[r2SCAN meta-GGA] tetragonal MgNi4Si2 (I4/mcm): spectral width of the hyperbolic regime = 0.00 eV, mean interband ε″ (800–2500 nm) = 30
[r²SCAN+U+rVV10] monoclinic Cu5MgCl12 (C2/m): minimum Cu–Cl interatomic distance = 2.28 Å, minimum Mg–Cl interatomic distance = 2.41 Å
[r2SCAN meta-GGA] tetragonal LaIrGe (I41md): minimum Ir–Ge interatomic distance = 2.45 Å, minimum La–Ir interatomic distance = 3.12 Å
[r2SCAN meta-GGA] hexagonal ScRhIn (P-62m): absolute value of eQV_zz/h at the indium nucleus = 189 MHz, position of the highest-frequency peak in the indium NQR spectrum = 31.2 MHz
[r²SCAN+rVV10] Tl2Hg3Se4 (C2/c): mean Tl Bader volume = 29.1 Å3, mean Hg Bader volume = 24.7 Å3, mean Se Bader volume = 29.3 Å3
[r2SCAN meta-GGA] LaMg6Cu6 (Immm): spectral width of the hyperbolic regime = 0.00 eV, mean interband ε″ (800–2500 nm) = 58
[r2SCAN meta-GGA] orthorhombic Pd5Bi3 (Cmcm): maximum ρλ over the transport axes = 19.5 ×10⁻¹⁶ Ω m²
[r2SCAN meta-GGA] monoclinic Na2In2B2P4O16(OH)2 (P21/c): effective hole mass along a direction 11° from the a axis = 5.4 m_0, hole effective mass m_h* at 11° from the (001) normal = 8.0 m_0, m_h* (∥ b) = 12 m_0
[r2SCAN meta-GGA] Y2CoRu3 (R-3m): real part of the dielectric function at 633 nm = -12, imaginary permittivity ε″ at 633 nm = 32
[r2SCAN meta-GGA] cubic Y4IrAg (F-43m): unscreened free-electron (Drude) plasma energy = 1.31 eV, energy of the lowest plasmon mode = 11.93 eV, solar absorptance α_s (opaque) = 43 %, visible transmittance T_vis at a film thickness of 10 nm = 22 %, mean interband ε″ (800–2500 nm) = 34
[r2SCAN meta-GGA] monoclinic KNaFeO3 (C2/c): minimum spin-wave velocity = 0.57 km s⁻¹
[r2SCAN meta-GGA] CaGaSn (P3m1): minimum Ga–Sn interatomic distance = 2.67 Å, minimum Ca–Ga interatomic distance = 3.12 Å
[r2SCAN meta-GGA] Sr3Pd2As4 (C2/m): optical absorption per unit volume of a small spherical particle in water between 400 and 700 nm = 13 μm²/μm³, optical absorption per unit volume of a small spherical particle in water between 700 and 1350 nm = 5.8 μm²/μm³
[r2SCAN meta-GGA] FeTh2S5 (C2/c): stiffness matrix element C44 = 43.4 GPa, stiffness matrix element C55 = 52.5 GPa, stiffness matrix element C66 = 36.8 GPa, stiffness matrix element C15 = 2.9 GPa, stiffness matrix element C25 = 0.0 GPa, stiffness matrix element C35 = 2.0 GPa
[r²SCAN+rVV10 shifted to the HSE06 gap] hexagonal CrVS4 (P-6m2): zero-frequency electronic refractive index = 3.87, electronic dielectric constant = 14.9, refractive index n (λ = 589 nm) = 3.82, optical birefringence (λ → ∞) = 1.171, optical anisotropy Δn (589 nm) = 0.886, photon energy hν at the 1 per micron onset of direct absorption = 1.05 eV
[r²SCAN+rVV10] rhombohedral RbK2AcI6 (R3): principal EFG component V_zz at the Rb site = 1.48 ×10²¹ V/m², η of the EFG at Rb = 0.00, absolute value of eQV_zz/h at the rubidium nucleus = 4.78 MHz, position of the highest-frequency peak in the rubidium NQR spectrum = 2.39 MHz, principal EFG component V_zz at the Ac site = -1.19 ×10²¹ V/m², η of the EFG at Ac = 0.00
[r2SCAN meta-GGA] orthorhombic Sr4PtAg3 (Pmm2): average net Bader charge per Sr atom = 1.31 e, average net Bader charge per Pt atom = -1.71 e, average net Bader charge per Ag atom = -1.18 e
[r2SCAN meta-GGA] monoclinic Y2Ga3Si2 (C2/m): Si–Si nearest-neighbor distance = 2.33 Å, minimum Ga–Si interatomic distance = 2.60 Å, minimum Y–Si interatomic distance = 2.91 Å
[r2SCAN meta-GGA] tetragonal Sc3Pd4Ga (P4/mmm): 3d-projected local density of states at the Fermi level per eV per scandium atom = 0.64, 4d-projected local density of states at the Fermi level per eV per palladium atom = 0.20, 4s-projected local density of states at the Fermi level per eV per gallium atom = 0.077, 4p-projected local density of states at the Fermi level per eV per gallium atom = 0.48
[r2SCAN meta-GGA] orthorhombic BaMnS3 (Pnma): E_form = -1.5 eV atom⁻¹
[r2SCAN meta-GGA] orthorhombic YCo2GeC (Cmcm) (remark: metallic, and in good metals electrons carry most of the heat): ratio of bulk to shear moduli (K/G) = 1.76, longitudinal sound velocity = 6.11 km s⁻¹, transverse speed of sound = 3.48 km s⁻¹, average sound velocity = 3.86 km s⁻¹, Debye temperature T_D = 483 K, lower limit of lattice thermal conductivity = 1.3 W m⁻¹ K⁻¹
[r2SCAN meta-GGA] monoclinic Pd5ZnAl6 (P2/m): real part of the dielectric function at 633 nm = -1.4, imaginary permittivity ε″ at 633 nm = 11
[r2SCAN meta-GGA] tetragonal Sc5Pd2As (I4/mcm): unscreened free-electron (Drude) plasma energy = 2.10 eV, minimum unscreened plasma energy over polarizations = 1.93 eV, energy of the lowest plasmon mode = 13.07 eV, −ε_1/ε_2 at 633 nm = 0.35, solar absorptance α_s (opaque) = 46 %, visible transmittance T_vis at a film thickness of 10 nm = 42 %
[r2SCAN meta-GGA] La6RhIn2 (P-62m): average net Bader charge per La atom = 0.86 e, average net Bader charge per Rh atom = -1.95 e, average net Bader charge per In atom = -1.61 e
[HSE06 hybrid DFT] C10H7Br3N2O (P-1): computed direct band gap = 3.04 eV, computed band-gap energy (incl. SOC) = 3.01 eV
[r2SCAN meta-GGA] triclinic Mg4SnN4 (P-1): mean Mg Bader volume = 5.4 Å3, mean Sn Bader volume = 14.5 Å3, mean N Bader volume = 19.3 Å3
[r2SCAN meta-GGA] Ag3InS3 (P21/c): mean Ag Bader volume = 20.0 Å3, mean In Bader volume = 18.2 Å3, mean S Bader volume = 25.0 Å3
[r2SCAN meta-GGA] hexagonal Sc5Pd9Si7 (P-6): mean Sc Bader volume = 11.0 Å3, mean Pd Bader volume = 19.1 Å3, mean Si Bader volume = 15.3 Å3
[r2SCAN meta-GGA] tetragonal Ti5Si4 (P41212): mean Ti Bader volume = 10.7 Å3, mean Si Bader volume = 20.6 Å3
[r2SCAN meta-GGA] Ti3NbB4 (Pm): modulus of rigidity = 203 GPa, tensile modulus = 470 GPa, Poisson's ratio = 0.16, D_calc = 5.37 g/cm^3, bulk modulus B = 228 GPa, universal anisotropic index = 0.09
[HSE06 hybrid DFT] rhombohedral Li2NiCr3O8 (R-3m): maximum absolute site-projected moment within Cr spheres = 1.81 μ_B, maximum absolute site-projected moment within Ni spheres = 1.59 μ_B
[r2SCAN meta-GGA] YbSb2S4 (Pnma): magnetic moment per atom = 0.0 μB per atom